{"compound": "LaSnOTe2", "space_group": "P4/nmm", "system": "119Sn Mössbauer spectrum", "method": "r2SCAN+rVV10", "isomer shift against CaSnO3 or SnO2 (Sn) [mm/s]": 2.54, "quadrupole splitting (Sn) [mm/s]": 0.77, "field gradient Vzz (Sn) [×10²¹ V/m²]": -9.31, "field gradient's asymmetry (Sn)": 0.00}
{"compound": "Ca6Ag5Sn", "space_group": "Immm", "system": "119Sn Mössbauer spectrum", "method": "r2SCAN meta-GGA", "isomer shift against CaSnO3 or SnO2 (Sn) [mm/s]": 1.99, "quadrupole splitting (Sn) [mm/s]": 0.60, "field gradient Vzz (Sn) [×10²¹ V/m²]": -7.09, "field gradient's asymmetry (Sn)": 0.38}
{"compound": "La3SnSb", "space_group": "Cmmm", "system": "119Sn Mössbauer resonance", "method": "r2SCAN+rVV10", "isomer shift against CaSnO3 or SnO2 (Sn) [mm/s]": 1.90, "quadrupole splitting (Sn) [mm/s]": 0.74, "field gradient Vzz (Sn) [×10²¹ V/m²]": 7.72, "field gradient's asymmetry (Sn)": 0.98}
{"compound": "ordered Sn0.8Ge0.2Se", "space_group": "I4", "system": "119Sn Mössbauer resonance", "method": "r2SCAN+rVV10", "isomer shift against CaSnO3 or SnO2 (Sn) [mm/s]": 3.65, "quadrupole splitting (Sn) [mm/s]": 0.12, "field gradient Vzz (Sn) [×10²¹ V/m²]": -1.46, "field gradient's asymmetry (Sn)": 0.23}